Relaxed structures from a DFT study of a free-standing (0001) film of 8 cation layers cut from hexagonal (P-3m1) La2O3; indexed on a 3.9 × 3.9 × 6.1 Å cell, bare

They can include metastable forms, forms that only their symmetry keeps from distorting, and reference structures, such as a clean host or a free molecule. Many lattices were held, and may come from another functional. Learned potentials proposed many of the starting structures, and made any amorphous part.

A film (8 La and 12 O atoms), relaxed in r2SCAN+rVV10:
20
Lattice="3.9274 0 0 1.9637 3.4013 0 0 0 36.5" pbc="T T F"
O 1.961 1.135 7.024
La 3.925 2.268 7.63
O 3.926 0 9.137
La 1.961 1.135 10.618
O 3.926 2.268 11.276
O 1.962 1.134 13.059
La 3.926 2.268 13.716
O 3.925 0.001 15.209
La 1.961 1.134 16.701
O 3.925 2.268 17.359
O 1.961 1.134 19.141
La 3.926 2.268 19.799
O 3.926 0 21.291
La 1.962 1.134 22.784
O 3.926 2.267 23.441
O 1.962 1.134 25.224
La 3.926 2.267 25.882
O 3.926 0.001 27.363
La 1.962 1.133 28.87
O 3.926 2.267 29.476
